Simulation summary

Calculations on a (0 0 1) slab of HfZrCu in Fmmm, orthorhombic with DFT (r2SCAN) yield a surface energy of 1.85 J/m2.

Calculations on a (5 1 -2) slab of LuZr2NbO8 in C2, monoclinic with DFT (r2SCAN) yield a surface energy of 1.27 J/m2.

Calculations on a (1 0 3) slab of Al2SiAs2Se2 in P-42m, tetragonal with r2SCAN+rVV10 (remark: may be polar) yield a surface energy of 0.80 J/m2.

With DFT (r2SCAN), we obtain for a (0 1 0) slab of YMg5Al9C10 in Cm, monoclinic a surface energy of 2.27 J/m2.

With DFT (r2SCAN), we obtain for a (2 0 1) slab of TiTaO3N in P212121, orthorhombic a surface energy of 1.45 J/m2.

With DFT (r2SCAN), we obtain for a (1 1 0) slab of MgAlIrS4 in Imma, orthorhombic a surface energy of 0.82 J/m2.

Calculations on a (1 1 0) slab of Sn4GePI in I-4, tetragonal with DFT (r2SCAN) yield a surface energy of 0.26 J/m2.

With r2SCAN+rVV10, we obtain for a (11-28) slab of calcium polonide in P63/mmc, hexagonal a surface energy of 0.60 J/m2.

Calculations on a (0 0 1) slab of Bi12GeO20 in I-4, tetragonal with DFT (r2SCAN) yield a surface energy of 0.50 J/m2.

With DFT (r2SCAN), we obtain for a (1 1 2) slab of beryllium dihydride in P41212, tetragonal a surface energy of 0.57 J/m2.

With DFT (r2SCAN), we obtain for the (001) surface of MoTcB4 in Pmmn a surface energy of 2.98 J/m2.

Calculations on a (2 1 0) slab of BaCu2Zn9 in I41/amd, tetragonal with DFT (r2SCAN) yield a surface energy of 1.02 J/m2.

With r2SCAN+rVV10, we obtain for a (10-10) slab of Au2Bi3 in P63/mmc, hexagonal (another cut) a surface energy of 0.67 J/m2.

With DFT (r2SCAN), we obtain for a (1 1 2) slab of Na2YSbO in P4/mmm, tetragonal a surface energy of 0.77 J/m2.

With DFT (r2SCAN), we obtain for a (10-11) slab of ErHgSn in P63mc, hexagonal a surface energy of 0.60 J/m2.

Calculations on the (110) surface of Cs2PbGe in I-4c2 with DFT (r2SCAN) yield a surface energy of 0.22 J/m2.